crystal, system, functional, remark, result
a-InGaZnO4 obtained at a quenching rate of 3 K ps⁻¹, "O atom (neighbours Ga at 1.84 Å (which has 4 O), Zn at 2.02 Å (4 O), In at 2.18 Å (5 O), Zn at 2.20 Å (5 O)), no defects, quench #5, broadening = 1 eV, energy calibrated to expt. ZnO peak", r²SCAN with a full core hole, such values missed their lab check; a learned potential made the glass, onset energy of the oxygen K-edge NEXAFS spectrum at the 0.25 Mb level 531.97 eV; centre of gravity of the oxygen K-edge X-ray absorption spectrum over 528–548 eV 538.41 eV; oxygen K-edge absorption peak energy (1st of 2 peaks) 535.7 eV; energy of the 2nd of 2 maxima in the oxygen K-edge X-ray absorption spectrum 540.2 eV
sinoite (Si2N2O), "Al-for-Si substitution next to a P-for-Si substitution (AlSi–PSi), charge -1, spin 1/2, about C1 symmetry, nucleus: N with 2 Si at 1.69 to 1.70 Å and 1 P at 1.89 Å, 1.89 Å from the atom with the most spin", PBEsol on HSE06 geometries, this charge is never the stable one, ¹⁴N isotropic hyperfine coupling constant 89.3 MHz; dipolar hyperfine coupling T of ¹⁴N (A∥ = A_iso + 2T) 9.43 MHz; ¹⁴N nuclear quadrupole coupling constant -2.27 MHz; net spin within the atom's Voronoi cell 0.215 electrons